Simulation summary

amorphous InGaZnO4 (cooled at 3 K/ps), O atom (bonded to 1 In, 1 Ga and 1 Zn; 2.87 Å from the defect) at an O vacancy (charge 0; the missing O was bonded to 2 In and 1 Zn; nearest metals Zn at 1.6 Å, In at 1.9 Å, In at 1.9 Å, Ga at 3.3 Å and Zn at 3.6 Å)
functional: LAK on r²SCAN geometries
remark: such values missed their lab check; a learned potential made the glass
quadrupole coupling C_Q of ¹⁷O: 4.13 MHz

dissociation of adsorbed CH2CH into adsorbed CH2C and H on Si/Ti-terminated C54 TiSi2(131) (a < b < c setting)
functional: optB88-vdW//rev-vdW-DF2
remark: the same calculation in rev-vdW-DF2 missed its lab check
activation barrier from the adsorbed reactant: 0.79 eV

amorphous Si40C44H60 (SiC:H, [H] = 42 at.%), reaction Si-CH3 + H2 → Si-H + CH4 of one molecule with one Si-CH3 bond, at one 1.88 Å bond picked as typical, with the attacked Si bonded to 4 C, and the leaving C to 3 H and 1 Si at angles of 109°, 112° and 113° to the bond
functional: rev-vdW-DF2 on r²SCAN+rVV10 geometries
remark: barely checked against measurements; the glass is a bond-switching model; other bonds change too; probably about 0.2 eV too low, to judge by coupled cluster on molecules
transition-state energy (relative to the free gas and the empty glass): 2.87 eV
activation barrier (from the molecule's lowest state beside the bond): 2.65 eV

gas-phase dissociative electron attachment e⁻ + MnMe(CO) → Mn(CO)⁻ + CH3
functional: CCSD(T)//ωB97X-D3(BJ)
remark: not checked against measurements; spin-contaminated; a structure keeps a stray imaginary mode
thermochemical threshold energy at 0 K: 1.72 eV

amorphous HfSiO4, one Ar atom, at one cell's bottleneck, in a ring of 3 Hf, 4 Si and 7 O atoms, centred 1.96 Å from the nearest atom of the undisturbed glass, closest contact Ar to O 2.47 Å
functional: r²SCAN+rVV10
remark: not checked against measurements; a learned potential made the glass; bonds of the glass change
barrier to permeation (highest point of the easiest path through the glass, relative to the free gas): 2.02 eV
barrier to diffusion (highest point of the easiest path through the glass, relative to the lowest site): 2.00 eV
zero-point correction to the barrier to permeation: 0.03 eV

α-quartz SiO2, nearest-neighbor C_O–Cu_i pair, charge +1, spin 1, about C1 symmetry, nucleus: Si with 3 O at 1.60 to 1.68 Å and 1 C at 1.79 Å, 1.79 Å from the atom with the most spin
functional: HSE06
remark: the ground state is unsure
net spin on the atom (in its Voronoi cell): 0.030 electrons
net s spin on the atom (in its PAW sphere): -0.005 electrons
net p spin on the atom (in its PAW sphere): -0.004 electrons
net d spin on the atom (in its PAW sphere): 0.012 electrons

ring fragment cyclo[C(CHCH2)CCCHCH] adsorbed on the Si-terminated NiSi2(111) facet
functional: optB88-vdW//rev-vdW-DF2
remark: the same calculation in rev-vdW-DF2 missed its lab check
formation energy (against CH4(g) and H2(g)): 8.13 eV

3-atom palladium nucleus on clean WC(0001) (W-terminated), lowest form found, unreacted with the surface
functional: RPBE
remark: the same calculation in r2SCAN+rVV10 missed its lab check; this method wrongly makes the bulk metal magnetic
energy per atom relative to the bulk metal: -0.71 eV